DFT results

formula & space group & functional & min. optical phonon freq. at Γ (imag. as negative) [cm-1] \\
\hline
InBiOF$_5$ & C2/m & SevenNet-0 (machine-learned potential) & -78.48 \\